{"formula": "InAl4Sb5", "sg": "No. 8", "case": "neutral missing Al atom (V_Al) (site 2 of 4), 30-atom simulation cell", "xc": "DFT-PBE", "remark": "doubtful", "calculated largest energy gap near the Fermi level [eV]": 0.357}
{"formula": "SiO2", "sg": "No. 182", "case": "neutral missing O atom (V_O) (site 1 of 2), 36-atom simulation cell", "xc": "HSE06@PBE", "calculated largest energy gap near the Fermi level [eV]": 6.701, "calculated E_LUMO − E_HOMO [eV]": 6.701, "experiment": "undoped SiO2 (quartz, P3121): band gap 9.0 eV (approximate)"}
{"formula": "InAlN2", "sg": "No. 122", "xc": "PBEsol+D3(BJ)", "calculated largest energy gap near the Fermi level [eV]": 1.353, "calculated E_LUMO − E_HOMO [eV]": 1.353, "experiment": "Al0.5In0.5N (alloy, wurtzite, P63mc): optical gap 2.56 eV (film, sputtered on sapphire, degenerate n-type 10^20-10^21 cm-3, Burstein-Moss shifted)"}
{"formula": "WMoSe2Te2", "sg": "No. 156", "case": "Ta-on-W substitution (Ta_W), 1-in-4 replacement", "xc": "rev-vdW-DF2", "calculated largest energy gap near the Fermi level [eV]": 0.495, "calculated E_LUMO − E_HOMO [eV]": 0.000}